DFT results

With PBE, we obtain for an ultrathin sheet of HfSn2STe2Se3 a N(E) within ~0.4 eV of E_F of 0.211 states/eV per atom.

Calculations on Mg substituting for K in rhombohedral KNbO3 in R3m (1 in 7) with PET-OMat-S (machine-learned potential) yield an energy of substitution of 0.45 eV.

Calculations on C substituting for N (next to 2 Hf, 2 Ti and 2 Zr) in HfZr2TiN4 in Cmmm (25% C) with PBE yield a N(E) within ~0.4 eV of E_F of 0.324 states/eV per atom.

With PBEsol, we obtain for the As(S) defect in Li4SSe in R-3m (25% As doping) a total spin magnetic moment of the cell of 0.984 μB and a maximum spin magnetic moment on a single atom of 0.440 μB.

With mBJ, we obtain for MgGeO3 in C2/m a CBM effective mass of 0.45 mₑ.

With PBEsol, we obtain for the Ge(Al)^{0} defect in LaAl2Ge2 in P-3m1 ((0001)-oriented, in-plane biaxial strain of -1.5%, supercell size 45 atoms) a N(E) within ~0.4 eV of E_F of 0.368 states/eV per atom.

With PBE, we obtain for an ultrathin sheet of SnPt2Se6 in C2/m (1L) (remark: doubtful: it includes the strain energy of another functional's geometry) an E_f of -0.38 eV atom⁻¹.

With PBEsol, we obtain for a (10-10) slab of PdTe2 in P-3m1 (17.5 Å slab) a surface energy γ of 0.59 J/m^2.